Ta7PtB8 (space group Pmmn), compare: mixture by PBEsol => volume in PBEsol 10.96 Å³ per atom, formation energy in PBEsol -0.835 eV per atom
KNaSnS3 (space group Pnma) by r2SCAN => density 2.69 g/cm³, energy above competing phases 47 meV/atom, cohesive energy 3.35 eV/atom
Cs10Ag5MnTa4Te20 (space group Fddd) by HSE06 => theoretical band gap 0.71 eV
Ra2PO2N2H (space group P212121) by r²SCAN+D4 => bulk modulus 73 GPa
NbCo5 (space group P4/mmm), interstitial H by r2SCAN => binding energy of one added H atom 0.08 eV, volume that one added H atom takes up 0.3 Å³, change of the cell's net moment with one H atom added -0.81 μB, net moment lost on adding one H atom 0.81 μB
ScTi8B18 (space group P6/mmm) by r2SCAN => bulk modulus 252 GPa
Ba4IrPb12 (space group Im-3m) by r2SCAN => shear modulus 20 GPa, Young's modulus 51 GPa
Pa3Co20B6 (space group Fm-3m) by r2SCAN => net moment 0.60 μB/atom
CaCdBe2F8 (space group I-4) by r2SCAN => density 4.17 g/cm³, energy above competing phases 7 meV/atom, cohesive energy 4.90 eV/atom
Sc2Ni2In (space group Cmmm) by r2SCAN => energy of formation -0.54 eV/atom
CuSiP2 (110) (space group I-42d), slab: large by r2SCAN => adsorption energy of H2O by r2SCAN -0.78 eV
BSCl (010) (space group Pnma) by r²SCAN+rVV10 => surface energy 0.20 J/m2